Calculated properties

monoclinic Sr2Ir2Zn3Ga in Cm by r2SCAN => Im ε_inter at ħω = 0.5 eV 59, Im ε_inter at ħω = 0.75 eV 35, Im ε_inter at ħω = 1 eV 28, Im ε_inter at ħω = 1.25 eV 24, Im ε_inter at ħω = 1.5 eV 23, Im ε_inter at ħω = 2 eV 19